TaAsO5 in No. 85 by DFT (r2SCAN) => mean electron effective mass 0.66 m_e
AgBSe2 in Cc by v2-sregTM => mean electron effective mass 0.65 m_e
GaAlS2Se in No. 8 by rVV10 => mean electron effective mass 0.22 m_e
MgY2GeO6 in No. 148 by BLYP => mean electron effective mass 0.53 m_e
BaRaPd2O6 in No. 156 by DFT-LDA => mean electron effective mass 1.33 m_e
CdZn4SSe4 in No. 119 by DFT (PBEsol) => mean electron effective mass 0.10 m_e
YNbO4 in No. 65 by DFT-LDA => mean electron effective mass 0.79 m_e
CaZnP in No. 12 by r2SCAN+rVV10 (remark: doubtful) => mean electron effective mass 0.47 m_e
Mg2ScNbO6 in No. 225 by DFT (PBEsol) => mean electron effective mass 0.28 m_e
Mo2SSe2Te in No. 6 by MVS (remark: doubtful) => mean electron effective mass 0.68 m_e
BiAsTa2O8 in No. 2 by rVV10 => mean electron effective mass 1.37 m_e
BaSr5SSe3Te2 in No. 8 by DFT (PBEsol) (remark: doubtful) => mean electron effective mass 0.38 m_e
BeZnSi2As4 in No. 121 by DFT (r2SCAN) => mean electron effective mass 0.17 m_e
Sc2NaCuO4 in R-3m, 1 + 1 superlattice by DFT (r2SCAN) => mean electron effective mass 0.99 m_e
K4IClBr2 in No. 82 by DFT (r2SCAN) => mean electron effective mass 0.50 m_e
YScAg2S4 in No. 35 by HSE12s => mean electron effective mass 0.65 m_e
Ga3AlPN3 in Pm by DFT (r2SCAN) (remark: doubtful: the gap is so narrow that the bands may be inverted) => mean electron effective mass 0.21 m_e
RbIBr2 in No. 194 by DFT (PBEsol) => mean electron effective mass 0.82 m_e
Hg6SeSTe4 in No. 5 by DFT (r2SCAN) (remark: doubtful: two programs disagree under PBEsol) => mean electron effective mass 0.33 m_e
Na2CdGeSeS3 in No. 8 by vdW-DF3-opt1 => mean electron effective mass 0.47 m_e
RbCsAuBi in No. 40 by hybrid DFT (HSE06) => mean electron effective mass 0.21 m_e
SnPbInI7 in No. 8 by DFT (PBEsol) (remark: doubtful) => mean electron effective mass 0.66 m_e
ordered In0.5Al0.5S in No. 62 by DFT (PBEsol) => mean electron effective mass 0.24 m_e
Mg4HgZnTe6 in P3m1 by PBEsol+D3 => mean electron effective mass 0.09 m_e